First-principles data

amorphous indium gallium oxide with an atomic In:Ga ratio of 1:5, Ga atom (bonded to 5 O; 3.86 Å from the defect) at an O vacancy holding two H (charge 0; as two H on metals; the missing O was bonded to 3 Ga; nearest metals Ga at 1.9 Å, Ga at 1.9 Å, Ga at 2.1 Å, Ga at 3.1 Å and Ga at 3.6 Å) | HSE06 on r2SCAN geometries (remark: such values missed their lab check; a learned potential made the glass) | gallium-71 quadrupolar coupling C_Q: -16.9 MHz
amorphous phase of In-Ga-Zn-O with 1:4:1 cation stoichiometry, Ga atom (bonded to 4 O at 1.84 to 1.89 Å) (the higher in coupling of 2 such), pristine, quenched model 3 | DFT (r2SCAN) (remark: such values missed their lab check; a learned potential made the glass) | gallium-71 quadrupolar coupling C_Q: 13.3 MHz | quadrupolar asymmetry: 0.63